r2SCAN run on LiMnCo2 [Fm-3m] finished: mass per unit volume = 6.64 g/cm³, E_coh = 3.29 eV/atom, density of states at the Fermi energy = 0.91 per eV per atom
PBE run on Nb₆SiB₂ [P-62m, No. 189] finished: mass per unit volume = 7.48 g/cm³, decomposition energy ΔEd (compound minus competing phases) = 323 meV per atom, E_coh = 6.83 eV/atom, density of states at the Fermi energy = 0.84 per eV per atom
r2SCAN run on TiTcSi [P-62m, No. 189] finished: mass per unit volume = 6.78 g/cm³, decomposition energy ΔEd (compound minus competing phases) = -234 meV per atom, E_coh = 6.10 eV/atom, density of states at the Fermi energy = 0.26 per eV per atom
r2SCAN run on KLa₂Pt₃As₃ [P3m1, No. 156] finished: mass per unit volume = 8.70 g/cm³, E_coh = 4.98 eV/atom, density of states at the Fermi energy = 0.39 per eV per atom
r2SCAN run on YNiAl₂ [Cmcm, No. 63] finished: mass per unit volume = 4.72 g/cm³, decomposition energy ΔEd (compound minus competing phases) = -39 meV per atom, E_coh = 4.67 eV/atom, density of states at the Fermi energy = 0.38 per eV per atom
r2SCAN run on YMn₂B₂ [I4/mmm, No. 139] finished: mass per unit volume = 5.88 g/cm³, E_coh = 4.98 eV/atom, density of states at the Fermi energy = 0.418 per eV per atom
r2SCAN+rVV10 run on Rb₃(OH)₃·2H₂O [Pm, No. 6] finished: mass per unit volume = 3.13 g/cm³, E_coh = 3.55 eV/atom
r2SCAN run on CaPdZnP₂ [I-4m2, No. 119] finished: mass per unit volume = 5.32 g/cm³, E_coh = 3.60 eV/atom, density of states at the Fermi energy = 0.408 per eV per atom
r2SCAN run on TlRu(SO₄)₂ [R-3, No. 148] finished: mass per unit volume = 4.96 g/cm³, decomposition energy ΔEd (compound minus competing phases) = -31 meV per atom, E_coh = 4.39 eV/atom
r2SCAN run on SrRuRhSi2 [I-4m2] finished: mass per unit volume = 6.37 g/cm³, decomposition energy ΔEd (compound minus competing phases) = -16 meV per atom, E_coh = 5.45 eV/atom, density of states at the Fermi energy = 0.40 per eV per atom
r2SCAN run on Sm₂(O₂)₃ [R-3c, No. 167] finished: mass per unit volume = 6.62 g/cm³, decomposition energy ΔEd (compound minus competing phases) = 144 meV per atom
r2SCAN+U run on Mn₂Fe₃VO₈ [Cm, No. 8] finished: mass per unit volume = 4.90 g/cm³, decomposition energy ΔEd (compound minus competing phases) = 29 meV per atom